According to rev-vdW-DF2, the reaction Zr(CH3O)(MeCp)(CH3)* → Zr(CH3O)(CH3)* + (MeCp)* on Al-terminated D023-ZrAl3(110) (remark: the barrier may be too low, as DFT didn't follow the whole path; a much lower path may exist) has a length of the breaking Zr-C bond in the transition state of 3.15 Å, an absolute value of the transition-state imaginary frequency, frozen slab of 18 cm-1, a q_ads(TS), net Bader charge of -1.02 e and a ΔZPE‡ (forward) of -0.08 eV.